r2SCAN molecular dynamics run on reconstructed β-Si3N4(0001) without any termination, one impact of a neutral 25 eV Br atom, projectile launched perpendicular to the surface, aimed to miss nitrogen 0.8 Å deep by 1.78 Å and silicon 1.9 Å deep by 0.46 Å, 0 K substrate, depths taken from the highest host atom, negative above it (remark: one trajectory, not a mean) finished: projectile depth d(t = 54.4 fs) = 0.82 Å, projectile depth d(t = 95.7 fs) = 0.65 Å, projectile depth d(t = 193.9 fs) = -1.73 Å, projectile depth d(t = 309.4 fs) = -3.02 Å, projectile depth d(t = 443.6 fs) = -2.84 Å, projectile depth d(t = 575.5 fs) = -0.66 Å
r2SCAN molecular dynamics run on initially bare Si(100), with buckled dimers (p(2×2)), after adding 10.2 Cl per nm², one impact of a neutral 15 eV Ar atom, incident along the normal, aimed at a point 0.1 Å from the highest Si atom, on a line that passes 1.85 Å from Cl 1.0 Å above the top and 0.10 Å from Si at the top, slab at 0 K, depths below the host's highest atom, negative above it (remark: one trajectory, not a mean) finished: projectile depth d(t = 70.7 fs) = -2.06 Å, projectile depth d(t = 94.7 fs) = -2.67 Å, projectile depth d(t = 118.7 fs) = -3.29 Å
r2SCAN molecular dynamics run on α-cristobalite SiO2(101) with 2.4 OSiMe3 and 2.4 OH per nm², one impact of a neutral 25 eV Ar atom, incident along the normal, aimed at a point 0.1 Å from the highest Si atom, on a line that passes 0.87 Å from H 2.2 Å above the top and 1.28 Å from C 1.2 Å above the top, slab at 0 K, depths below the host's highest atom, negative above it (remark: one trajectory, not a mean) finished: projectile depth d(t = 1.2 fs) = -5.09 Å, projectile depth d(t = 7.1 fs) = -4.44 Å, projectile depth d(t = 13 fs) = -3.79 Å, projectile depth d(t = 19 fs) = -3.16 Å, projectile depth d(t = 26 fs) = -2.49 Å, projectile depth d(t = 33.1 fs) = -1.89 Å